Simulation summary

Within RPBE//rev-vdW-DF2, the reaction ZrCp2* → Zr(Cp)* + (Cp)* on Si-terminated ZrSi2(021) (axes c < a < b) (remark: DFT didn't follow the whole path) is found to have an activation barrier relative to the adsorbed reactant of 1.11 eV.
C2H5* dissociation into CH3* and CH2* on Pt(111) was studied in r2SCAN+rVV10//rev-vdW-DF2 (remark: the same calculation in rev-vdW-DF2 missed its lab check), where its activation barrier relative to the adsorbed reactant equals 1.62 eV.
Au on Hf's site in monoclinic HfO2 (space group P21/c) (charge 0, spin 1/2, about C1 symmetry, nucleus: Hf with 7 O at 2.04 to 2.26 Å, 2.1 Å from the atom with the most spin) was studied in DFT-HSE06 (remark: this charge is never the stable one; the isotropic part lacks core polarization), where its hafnium-177 hyperfine interaction tensor eigenvalue closest to zero equals -18.3 MHz, its principal component of A(¹⁷⁷Hf) with the second-largest magnitude equals -19.1 MHz and its largest-magnitude principal value of the ¹⁷⁷Hf hyperfine tensor equals -21.3 MHz.
Within DFT-HSE06, a Si monovacancy (V_Si) in Si2N2O (space group Cmc21) (M_tot = 0 μ_B at q = -2, M_tot = 1 μ_B at q = -3, metastable state at q = -2) is found to have a ΔQ (-2/-3) of 6.68 amu^½ Å and a maximum atomic displacement between charge states -2 and -3 of 0.78 Å.
The complex formed by As replacing Si and a N interstitial (As_Si–N_i) in 4H-SiC (space group P63mc) (4H polytype, charge 0, on the Si site with 4 C at 1.89 to 1.90 Å, atom: C with 1 N at 1.42 Å, 2 Si at 1.85 to 1.86 Å and 1 As at 1.88 Å, 1.4 Å from the defect) was studied in DFT-r2SCAN, where its ground-state q_Bader(C) equals -1.18 e and its Bader charge difference Δq of C (defective minus pristine crystal) equals 1.55 e.
A Ga atom (neighbours O at 1.84, 1.85, 1.87 and 1.88 Å; nearest metal Ga at 3.07 Å; 3.31 Å from the defect) at an O vacancy (charge +1; the missing O was bonded to 2 In and 1 Ga; nearest metals In at 1.1 Å, In at 2.4 Å, Ga at 2.9 Å, Ga at 3.3 Å and Zn at 3.7 Å) in amorphous InGaZnO4 (cooled at 270 K/ps) was studied in LAK on r2SCAN geometries (remark: a learned potential made the glass; the structure isn't a minimum in HSE06; this form is never the stable one in HSE06), where its site-projected s spin magnetisation (PAW sphere) equals 0.002 electrons, its p-orbital spin population in the atom's PAW sphere equals -0.001 electrons and its spin-up minus spin-down d occupation in the atom's PAW sphere equals 0.002 electrons.
the elementary step CH2CCHCCH* → CHCCHCCH* + H* at the Al/Co-terminated (110) surface of CoAl was studied in harmonic transition-state theory on r2SCAN+rVV10//rev-vdW-DF2 (remark: the same calculation in rev-vdW-DF2 missed its lab check on barriers; the slab's lower magnetic state isn't used), where its log10 of the forward rate constant in s⁻¹ at 200 °C equals 9.9, its log10 of the forward rate constant in s⁻¹ at 300 °C equals 10.4, its log10 of the forward rate constant in s⁻¹ at 400 °C equals 10.8, its log10 of the reverse rate coefficient in s⁻¹ per surface site at 300 °C, for unit coverages of the reacting species equals 4.9 and its log10 of the probability of reaction per surface impingement from the gas at 300 °C equals 0.0.
Within r2SCAN + Boltzmann transport with a constant mean free path, Ta2Se (space group P4/nmm) (r2SCAN-relaxed structure) (remark: this method missed its lab check; without dispersion, so weakly bound layers or chains may lie too far apart; the mean Hall coefficient's sign depends on the scattering that is assumed; so anisotropic that a polycrystal's value can lie far from the mean) is found to have an ordinary Hall effect (OHE) coefficient in a weak a-axis magnetic field at 295 K (negative for electrons) of -5.47 ×10⁻¹⁰ m³/C, an initial slope dρ_H/dB of the ordinary Hall resistivity at 295 K for B ∥ c (negative if electron-like) of -0.895 ×10⁻¹⁰ m³/C and an ordinary Hall effect (OHE) coefficient averaged over orientations at 295 K (weak field, negative for electrons) of -3.95 ×10⁻¹⁰ m³/C.
polar orthorhombic (Pca21) Hf0.5Zr0.5O2 with In on 12.5% of the cation sites and Nb on 12.5% of the cation sites (stress-free, one quasi-random Hf12Zr12In4Nb4O64 cell) was studied in DFT-PBEsol (remark: not checked against measurements), where its a-axis lattice parameter equals 5.251 Å, its b-axis lattice constant equals 5.022 Å and its cell parameter c equals 5.060 Å.
Within HSE06 on r2SCAN geometries, a Zn atom (bonded to 4 O; 3.86 Å from the defect) at an O vacancy holding two H (charge 0; as two H on metals; the missing O was bonded to 1 Ga and 3 Zn; nearest metals Zn at 2.0 Å, Zn at 2.1 Å, Ga at 2.6 Å, Zn at 2.8 Å and Zn at 3.3 Å) in In-Ga-Zn oxide (amorphous, 1:3:6 metal atomic ratio) (remark: such values missed their lab check; a learned potential made the glass; the sign means little, as η is near 1) is found to have a ⁶⁷Zn NMR quadrupolar coupling parameter C_Q of -30.0 MHz.
Within LAK on r2SCAN geometries, an H atom (neighbours Ga at 1.75 Å (which has 4 O), Ga at 1.78 Å (4 O); nearest O at 2.38 and 2.69 Å) at an O vacancy holding one H (charge 0; as H on metal; the missing O was bonded to 3 Ga; nearest metals Ga at 1.9 Å, Ga at 2.0 Å, Ga at 3.0 Å, Ga at 3.0 Å and Ga at 3.0 Å) in a-Ga2O3 (remark: not checked against measurements; a learned potential made the glass; this form is never the stable one in HSE06) is found to have an isotropic part of the ¹H hyperfine tensor of 13.7 MHz, an A_min(¹H) (hyperfine principal value of smallest magnitude) of 10.9 MHz, a ¹H hyperfine interaction along the principal axis of second-strongest coupling of 11.4 MHz and a ¹H A-tensor principal value (largest by absolute value) of 18.9 MHz.
MeCHO adsorbed on hydroxylated α-Al2O3(0001), with 15.3 bridging OH per nm² (coverage 0.73 per nm², intact) was studied in r2SCAN+rVV10 (remark: not checked against measurements), where its energy of adsorption, negative when adsorption is favorable equals -0.56 eV.
one H atom captured in an O vacancy in a-InGaZnO_x (In:Ga:Zn = 5:1:6) (site-averaged) was studied in HISS + transition-state theory with r2SCAN prefactors (remark: a learned potential made the glass; not checked against measurements; in r2SCAN it would probably ionise first at some sites), where its common logarithm of the jump frequency in s⁻¹, lowest-barrier step from H on a metal to a hydroxyl group, charge +1, 100 °C equals -4.2, its common logarithm of the jump frequency in s⁻¹, lowest-barrier step from H on a metal to a hydroxyl group, charge +1, 250 °C equals 0.7 and its common logarithm of the jump frequency in s⁻¹, lowest-barrier step from H on a metal to a hydroxyl group, charge +1, 400 °C equals 3.5.
rutile-structured TiO2 with 2 aluminum substituted for titanium and 1 missing oxygen atom per 8 formula units (lowest-energy configuration found, (110) film under -2% biaxial strain, space group Cm, ideal rutile axes with a ≤ b) was studied in DFT (LDA) (remark: not checked against measurements), where its cell length a equals 4.496 Å, its b-axis length equals 4.496 Å, its unit-cell edge length c equals 2.869 Å, its V/Z equals 28.93 Å^3 and its maximum lattice angle deviation from 90° equals 3.7 °.
Within rev-vdW-DF2, parallel bilayer InSe sliding from the AbbA BccB to the AbbA CaaC configuration (biaxial strain of +4%, stacking sequence read from the bottom up, capital letters denote anions) (remark: the same calculation in r2SCAN+rVV10 missed its lab check; sensitive to the choice of valence shells) is found to have a Frenkel–Kontorova width of a shear-type domain wall of 2.92 nm.
Within DFT-PBEsol, random substitution of molybdenum by aluminum in Mo (space group Im-3m) (defect-to-lattice-site ratio 12.0:100) is found to have a volumetric mass density of 9.64 g cm⁻³ and a relative volume difference from the pristine crystal with the same number of sites (uncertain by 0.5 percentage points or more) of -0.7 %.
*CHCHCHCH + *O → *CHCHCHC + *OH on Ru(0001) was studied in optB88-vdW//rev-vdW-DF2 (remark: the same calculation in rev-vdW-DF2 missed its lab check), where its activation barrier from reactants adsorbed at infinite separation equals 1.51 eV.
the gas-phase ion-pair dissociation e⁻ + MoCl3 → MoCl2⁺ + Cl⁻ + e⁻ was studied in B2GP-PLYP-D3(BJ)//ωB97X-D3(BJ) (remark: not checked against measurements), where its 0 K thermochemical limit for the reaction equals 9.04 eV.
Within DFT-r2SCAN, an O atom (bonded to 3 Ga at 1.91 to 1.99 Å) in amorphous Ga-Zn oxide (Ga:Zn = 5:1) (defect-free, quenched sample 2) (remark: such values missed their lab check; a learned potential made the glass) is found to have a ¹⁷O quadrupole coupling constant (C_Q) of 4.98 MHz and an EFG tensor asymmetry of 0.66.
Within ωB97M-V//ωB97X-D3(BJ), gaseous ZnMe(NHMe2) (name: (dimethylamine)(methyl)zinc) (remark: not checked against measurements) is found to have an adiabatic electron affinity (anion is a weakly bound complex of fragments) of 0.70 eV.
Within rev-vdW-DF2//r2SCAN+rVV10, the removal of one surface atom as SiF3(g) on Si(100)-(2×1) slab with one H per dimer atom, after 2.5 HF molecules per nm² are adsorbed (cell area 1.18 nm²) (remark: not checked against measurements; a rebuilt layer, which a real surface needn't reach; an upper bound) is found to have a minimum removal energy over the sites sampled, any ligands coming from the surface of 2.70 eV.
the hcp Ru(0001) / Al3-terminated C15 Al2Ca(111) junction (listed bottom to top, 4:1 surface-cell match, strain ≤ 2.2%, close-packed rows parallel) was studied in r2SCAN + Landauer transport (remark: this method missed its lab check on sharp joins of pure metals; an idealized interface), where its Sharvin-corrected specific resistance equals 1.99 fΩ m², its ⟨R⟩ for electrons impinging from the bottom Ru lead equals 80.7 %, its mean electron reflection probability for incidence from the upper Al2Ca equals 47.3 % and its Landauer conductance divided by cross-sectional area equals 0.3210 ×10¹⁵ S/m².
gaseous Bi(vinyl) (name: vinylbismuth) was studied in ωB97M-V//ωB97X-D3(BJ) (remark: the singlet is spin-contaminated, so the true gap is probably about twice this), where its singlet energy relative to the triplet (without ZPE) equals 0.24 eV.
gaseous CH3C(CH2)NC(CH3)NC(CH3)CH3 (partial pressure 10 Pa in 100 Pa of N2) was studied in unimolecular rate theory on r2SCAN-D4//PBE0-D3(BJ) (remark: the same calculation in ωB97M-V missed its lab check on main-group rates; faster routes may be missing), where its common logarithm of the upper bound to the total one-step unimolecular thermal decomposition rate in s⁻¹ at 100 °C equals -21.3, its common logarithm of the upper bound to the total one-step unimolecular thermal decomposition rate in s⁻¹ at 200 °C equals -12.7, its common logarithm of the upper bound to the total one-step unimolecular thermal decomposition rate in s⁻¹ at 300 °C equals -7.1, its common logarithm of the upper bound to the total one-step unimolecular thermal decomposition rate in s⁻¹ at 400 °C equals -3.1 and its lower-limit temperature for total one-step unimolecular decomposition at 0.01 s⁻¹ equals 435 °C.